DFT results

Calculations on Na₂AgI₂Cl (space group Immm, orthorhombic) with LDA yield a bulk modulus of 29 GPa.
With MACE-MPA-0 (machine-learned potential), we obtain for Zr₂Pd₃NiAl₂ (space group P3m1, trigonal) a bulk modulus of 142 GPa.
Calculations on TiNb₃ (space group P4/mmm, tetragonal) with HSE yield a bulk modulus of 165 GPa.
Calculations on Co8Si (space group I4/mmm) with SevenNet-0 (machine-learned potential) yield a bulk modulus of 211 GPa.
Calculations on AgCu3Au4Sn4 (space group C2/m) with MACE-MPA-0 (machine-learned potential) yield a bulk modulus of 75 GPa.
Calculations on Ba3Mg6Pt3Ag2Au (space group Fmm2) with MACE-MPA-0 (machine-learned potential) yield a bulk modulus of 42 GPa.
Calculations on Fe₆GaGe (space group Fm3̄m, cubic) with r²SCAN yield a bulk modulus of 159 GPa.
With GGA-PBEsol, we obtain for MgTaNi₂ (space group P4/mmm, tetragonal) a bulk modulus of 116 GPa.
With GGA-PBEsol, we obtain for Sc3RhIn3Sn2 (space group P-62m) a bulk modulus of 85 GPa.
Calculations on In2AlGa3P4As2 (space group C2) with GGA-PBEsol yield a bulk modulus of 74 GPa.
Calculations on Ca₃Ni₂Ga₃ (space group C2/m, monoclinic) with GGA-PBEsol yield a bulk modulus of 51 GPa.
Calculations on Sc8TeS3 (space group I4mm) with PET-MAD-S 1.6 (machine-learned potential) yield a bulk modulus of 62 GPa.
Calculations on LaSmRh4Si4 (space group Cmmm) with MACE-MPA-0 (machine-learned potential) yield a bulk modulus of 124 GPa.
Calculations on Zr4Fe2As3 (space group Amm2) with GGA-PBEsol yield a bulk modulus of 153 GPa.
With PET-OMAD-S+D3(BJ) (machine-learned potential), we obtain for In₄GaAs₃Sb₂ (space group Cm, monoclinic) a bulk modulus of 54 GPa.
Calculations on SrMg₂PtSi (space group I4mm, tetragonal) with GGA-PBEsol yield a bulk modulus of 64 GPa.